First-principles data

DFT-r2SCAN gives a substitutional N impurity at the O site paired with a substitutional Si impurity at the Hf site in monoclinic hafnium oxide (P2₁/c, monoclinic) (charge -1, on the O site with 4 Hf at 2.14 to 2.25 Å) (remark: such values missed their lab check, which had only other elements; the frozen core may make Hf's shifts 10 to 20% too large) an initial-state ΔBE(Hf 4f) vs. defect-free crystal (single atom at r = 4.2 Å from defect center) of -0.38 eV.
DFT-r2SCAN gives Ta on Hf's site in HfZrO4 (Pc) (polar orthorhombic phase, Hf and Zr in alternate (001) planes, charge +1) (remark: such values missed their lab check, which had only other elements; the frozen core may make Hf's shifts 10 to 20% too large) an initial-state Hf 4f BE shift vs. the perfect crystal (avg. of 2 atoms, 3.5 Å from defect center) of 0.15 eV and an initial-state ΔBE(Hf 4f) vs. defect-free crystal (single atom at r = 3.8 Å from defect center) of 0.19 eV.
DFT-r2SCAN predicts that a substitutional Ti impurity at the Hf site in zircon-type hafnium silicate (charge 0) (remark: such values missed their lab check, which had only other elements) has an initial-state ΔBE(Hf 4f) vs. defect-free crystal (single atom at r = 3.6 Å from defect center) of -0.04 eV.